rev-vdW-DF2 gives the step in which adsorbed CH$_{3}$C(O)$_{2}$CHC(CH)O and adsorbed O react to give adsorbed CH$_{3}$C(O)$_{2}$CC(CH)O and adsorbed OH on Ru(10$\bar{1}$5) (remark: this method missed its lab check) an activation barrier with respect to the separately adsorbed reactants of 1.79 eV.

HSE06 ΔSCF on r2SCAN+rVV10 geometries predicts that a C atom (in CH3O3S; bonded to 3 H and S) of the adsorbed product of the step OH* + MeSO3H → O3SMe* + H2O on hydroxylated α-Al2O3(0001), with 15.3 bridging OH per nm² (coverage 0.73 per nm²) (remark: its lab check passed, but had no case like this; the product may have lower forms) has a C 1s core-level binding energy (CLBE, from the surface's pre-adsorption vacuum level, aligned to one measured peak) of 289.85 eV.

PBE0-D3(BJ)//ωB97X-D3(BJ) gives the gas-phase dissociative ionization e⁻ + In(allyl)Me → InMe + allyl⁺ + 2 e⁻ (remark: not checked against measurements) an E$_{th}$ (thermochemical, 0 K) of 8.73 eV.

r2SCAN on r2SCAN+rVV10 geometries gives an O atom (bonded to H and O, and to Si of the surface) of intact adsorbed H2O2 on bare Si(100) p(2×2) surface with tilted dimers (coverage 0.85 × 10¹⁴ cm⁻²) (remark: at best metastable, as a reacted form is lower) a Bader charge on O in the ground state of -0.83 e.

optB88-vdW//rev-vdW-DF2 gives the reaction cyclo[C(CH2)CHCHCHCH]* → cyclo[C(CH)CHCHCHCH]* + H* on Rh(111) (remark: not checked against measurements) a reaction energy for separately adsorbed reactants and products of 0.59 eV.

r2SCAN+rVV10 gives a free-standing (111) film of 8 cation layers cut from polar orthorhombic (Pca21) ZrO2 (polar axis c, bare) (remark: not checked against measurements) an average Bader charge on the cations of cation plane 1, counting from the surface with positive polarization charge of 2.64 e, an average Bader charge on the cations of cation plane 2, counting from the surface with positive polarization charge of 2.68 e, an average Bader charge on the cations of cation plane 3, counting from the surface with positive polarization charge of 2.68 e, an average Bader charge on the cations of cation plane 4, counting from the surface with positive polarization charge of 2.68 e, an average Bader charge on the cations of cation plane 5, counting from the surface with positive polarization charge of 2.68 e and an average Bader charge on the cations of cation plane 6, counting from the surface with positive polarization charge of 2.68 e.

r²SCAN predicts that the $\mathrm{H_{i}}$-$\mathrm{Al_{Si}}$ complex in beta-N$_{4}$Si$_{3}$ (charge 0, C1 symmetry, local vibrational mode: the 4th highest of 5, mostly of atoms other than the defect's H, in a phonon gap) (remark: its lab check passed, but had no case like this) has a ν$_{harm}$ of 819 cm⁻¹, a harmonic frequency with the defect's H replaced by D of 796 cm⁻¹ and a harmonic LVM frequency for ¹⁵N instead of ¹⁴N at one nitrogen located 1.06 Å from the defect hydrogen of 801 cm⁻¹.

r2SCAN with semicore states gives an O atom (bonded to 3 In and 1 Ga at 1.92 to 2.41 Å) in amorphous InGaZnO4 of low density (4.75 g/cm³) (defect-free, quenched sample 5) (remark: such values missed their lab check; a learned potential made the glass) an electric quadrupole coupling constant C_Q of the O-17 nucleus of -2.93 MHz.

RPBE ΔSCF on r2SCAN+rVV10 geometries gives an N atom (bonded to 2 C and Si, and to Ti of the surface) of intact adsorbed trimethyl(pyrrolidino)silane on clean TiN(100) (coverage 0.86 × 10¹⁴ cm⁻²) (remark: not checked against measurements; the hole is probably overscreened in this small cell) a core-level N 1s binding-energy shift (relative to N bonded to 2 C and Si in gaseous SiMe3(NC4H8), after adding the adsorbate-free surface's work function) of -0.47 eV.

ωB97M-V/SMD//B3LYP-D4 predicts that the Al-O scission intermediate (Al$_{2}$O$_{3}$ model cluster: AlF$_{2}$(H$_{2}$O)-OAl(OH)$_{2}$(H$_{2}$O), etchant: HCl, solvent: water) (3 further explicit waters, etchant at 1 mol/L, its parts already together, a path on which the metal first binds the new group; at this point: with the bond whole and a new group other than water on the metal) has a WBI(Al–O_leaving) of 0.35, a charge of the central Al in Knizia's intrinsic atomic orbital scheme of 1.40 e, a q$_{IAO}$(leaving O) of -0.89 e and an Al-Cl Wiberg bond order (new bond) of 0.55.

r²SCAN gives R3m InGaZnO$_{4}$ with 11.1% of the In atoms replaced by Zr (1.4×10²¹ cm⁻³) (crystalline, separate Ga and Zn layers, periodic dopants (q = 0), cell fixed to the undoped r2SCAN lattice) (remark: not checked against measurements) an average linear lattice strain if the cell were allowed to relax of 0.197 %, a relative change in lattice parameter c on relaxing the cell of -0.009 %, a fractional change in lattice spacing normal to c if the supercell were relaxed of 0.300 %, a solute lattice expansion coefficient (linear strain per solute number density) of 1.45 Å^3 and a theoretical E$_{g}$(strained) − E$_{g}$(unstrained) for the dopant-induced lattice strain alone of -0.018 eV.

HSE06-D3//r2SCAN+rVV10 gives BCl$_{3}$ adsorbate on a hydroxylated In$_{2}$O$_{3}$(111) surface (bixbyite structure) with a bridging OH coverage of 3.4 per nm² (adsorbed as the whole molecule, 0.56 per square nanometre) (remark: not checked against measurements) a binding energy to the surface (negative if bound) of -2.60 eV.

r²SCAN predicts that wurtzite-type AlN with magnesium substituted on 25% and hafnium on 25% of the cation sites (zero stress, one Al$_{24}$Mg$_{12}$Hf$_{12}$N$_{48}$ SQS supercell, best unconstrained minimum-energy path found for switching 48 f.u.) (remark: not checked against measurements) has a ferroelectric switching energy barrier of 38.9 meV per formula unit.

harmonic transition-state theory on RPBE//rev-vdW-DF2 gives C$_{2}$H$_{4}$(a) → CH$_{2}$CH(a) + H(a) on the Pt(111) facet a log10 of the forward rate coefficient in s⁻¹ at 200 °C of 4.8, a log10 of the forward rate coefficient in s⁻¹ at 300 °C of 6.2, a log10 of the forward rate coefficient in s⁻¹ at 400 °C of 7.2, a base-10 logarithm of the per-site reverse rate constant in s⁻¹ at 300 °C and unit coverages of 6.9 and a common logarithm of the reaction probability per molecule striking the surface from the gas at 300 °C of -5.0.

LAK on r2SCAN geometries predicts that an O atom (bonded to 2 In and 1 Ga; to 2 In, 1 Ga and 1 Zn without the defect; 2.47 Å from the defect) at an O vacancy holding two H (charge +2; as one H on metal and a hydroxyl; the missing O was bonded to 3 In and 1 Ga; nearest metals In at 2.2 Å, In at 2.2 Å, In at 2.3 Å, Ga at 2.4 Å and In at 3.1 Å) in a-In–Ga–Zn–O with cation ratio In:Ga:Zn = 4:1:1 (remark: such values missed their lab check; a learned potential made the glass) has an electric quadrupole coupling constant C_Q of the O-17 nucleus of 4.51 MHz.

optB88-vdW//rev-vdW-DF2 gives the reaction HI* → H* + I* on Al/Ni-terminated NiAl(110) precovered with 4.3 I per nm² (slab area 0.94 × 10⁻¹⁴ cm² per cell) (remark: the same calculation in rev-vdW-DF2 missed its lab check on clean surfaces' barriers; the top lies below the separated reactants or products) an intrinsic activation energy of the surface step, from the adsorbed reactant of -0.06 eV and a reverse reaction barrier with respect to separately adsorbed products of 1.00 eV.

PBE0-D3(BJ)//ωB97X-D3(BJ) gives the product complex of the gas-phase protolysis Ru(EtCp)2 + N2H4 → Ru(NH2NH)(EtCp) + EtCpH (singlet; EtCpH: 1-ethylcyclopentadiene) (remark: not checked against measurements) a H − H(separated reactants) at 298 K of 116.4 kJ/mol.

HSE06-D3(BJ)//r2SCAN+rVV10 predicts that the reaction Al* + 3 F* + 2 Ga(NMe2)3(g) → AlF(NMe2)2(g) + 2 GaF(NMe2)2(g) at the added Al atom (originally bonded to 5 F) on α-AlF$_{3}$(01$\bar{1}$2) with a single AlF$_{3}$ ad-unit (periodic surface cell, 1.92 nm² in area) (remark: r2SCAN+rVV10 missed its lab check on which materials etch) has an energy of the overall reaction per atom removed of 3.71 eV.

r2SCAN with HSE06 band edges predicts that a $\mathrm{F_{O}}$ center in zircon (O$_{4}$SiZr) (remark: this method missed its lab check) has a highest stable defect charge state of 1 e and a lowest value of q among the stable charge states of -1 e.

PBE0-D3(BJ)//ωB97X-D3(BJ) predicts that gaseous RuClBr3 (name: tribromochlororuthenium) (remark: not checked against measurements) has an ionisation energy (vertical) of 9.03 eV, an adiabatic ionization potential of 9.01 eV and an EA_v of 2.96 eV.

r²SCAN gives the positive Frank partial dislocation in cubic AsB (No. 216) (1/3⟨111⟩ partial dislocation, line along ⟨110⟩, fault in the (111) plane, core configuration of lowest energy found, periodic dipoles with 17 Å between cores) (remark: not checked against measurements; the cell has little or no gap, so it may not be converged) a most acute bond angle at the boron core of 52 ° and a θ$_{max}$ at the B core of 144 °.

HSE06 predicts that an Al atom (bonded to 3 N at 1.81 to 1.82 Å; 2.4 Å from the defect's centre; 5.9 Å into the Al0.25Ga0.75N from the interface at the Ga face (0001) of Al0.25Ga0.75N) at an N vacancy (charge +3; 6.1 Å into the Al0.25Ga0.75N from the interface at the N face (000-1) of Al0.25Ga0.75N) in a stack of Al2O3 on Al0.25Ga0.75N(0001) (remark: one small model of the interface; the glass has partly ordered) has a q_Al (IAO, ground state) of 1.11 e.

transition-state theory on rev-vdW-DF2//r2SCAN+rVV10 predicts that the reaction [C5H7O2]* + Ru(tmm)(CO)3 → [C5H7O2]Ru(tmm)(CO)2* + CO (Ru(tmm)(CO)3 = tricarbonyl(trimethylenemethane)ruthenium) at a full inhibitor layer of acetylacetone (enol) (bound by Hacac + OH* → C5H7O2* + H2O; 2.8 per nm²) on OH-covered wurtzite CoO(0001) (5.7 bridging OH/nm²) as a model for the native oxide on Co (lateral cell area 1.40 nm², under 10 Pa of gas) (remark: not checked against measurements; from a constrained structure, not a true saddle; other bonds change too; the final products' energy is unknown; this method nearly closes the oxide's gap; with estimated vibrations) has a log10(r$_{net}$ / s⁻¹) per site at 150 °C, competing reactions neglected of -51.2, a log10(r$_{net}$ / s⁻¹) per site at 250 °C, competing reactions neglected of -41.5 and a log10(r$_{net}$ / s⁻¹) per site at 350 °C, competing reactions neglected of -35.0.

HSE06 gives a $\mathrm{Ga_{B}}$ center in zinc blende BN (zero net charge) a radial distance R of the 4 nearest N atoms from Ga of 1.78 angstrom and a radial force constant k$_{r}$ between Ga and each of its 4 nearest N neighbours of 23.1 eV/Å².